{"compound": "Sr2PtIn2", "space_group": "C2/m", "system": "(100) face, In termination above Sr and In", "method": "r²SCAN", "surface energy [J/m²]": 0.7}
{"compound": "W3Se4S2", "space_group": "P-6m2", "system": "S_W, Wyckoff position 2h (1/3, 2/3, 0.32)", "method": "r2SCAN+rVV10 with HSE06 band edges", "remark": "further charges may be stable; The perfect crystal gains by a distortion that a defect or a carrier set off in another calculation, so it is probably unstable at 0 K, and these numbers are for the undistorted form", "transition level above valence band (+1/0) [eV]": 0.21, "transition level below conduction band (+1/0) [eV]": 0.87, "transition level above valence band (0/-1) [eV]": 1.00, "transition level below conduction band (0/-1) [eV]": 0.07}
{"compound": "pyrochlore scandium pyrosilicate", "system": "Sc_Si", "method": "r2SCAN with HSE06 band edges", "remark": "further charges may be stable", "unpaired electrons (charge 0)": 1, "unpaired electrons (charge -1)": 0.00}
{"compound": "ferroelectric lithium metatantalate", "space_group": "R3c", "system": "V_O", "method": "DD-RSH-CAM", "remark": "further charges may be stable", "zero phonon line (hole capture at charge +1) [eV]": 5.15, "relaxation energy (hole capture at charge +1) [eV]": 1.30, "mean phonon energy (hole capture at charge +1) [meV]": 62, "lower bound on the Huang Rhys factor (hole capture at charge +1)": 21.0, "classical barrier to nonradiative capture (hole capture at charge +1) [eV]": 2.86, "emission peak if radiative (hole capture at charge +1) [eV]": 3.85}
{"compound": "Ba2GeP2", "space_group": "P2_1/c", "system": "(11-1) face, P termination above Ba", "method": "r2SCAN+rVV10", "surface energy [J/m²]": 0.6}
{"compound": "C11b Hf2Cu", "system": "(101) face, half a plane of Cu termination above Hf", "method": "r²SCAN", "work function [eV]": 3.8}
{"compound": "hexagonal MnPtGa", "system": "(0001) face, half a plane of Mn termination above PtGa", "method": "r²SCAN", "work function [eV]": 3.8}
{"compound": "alpha-BeCl2", "space_group": "Ibam", "system": "Be vacancy, in the growth that favours it most", "method": "r2SCAN+rVV10 with HSE06 band edges", "formation energy with Fermi level at valence band top (charge +2) [eV]": 3.21, "formation energy with Fermi level at valence band top (charge +1) [eV]": 2.93, "formation energy with Fermi level at valence band top (charge 0) [eV]": 3.40, "formation energy with Fermi level at valence band top (charge -1) [eV]": 5.16, "formation energy with Fermi level at valence band top (charge -2) [eV]": 9.57}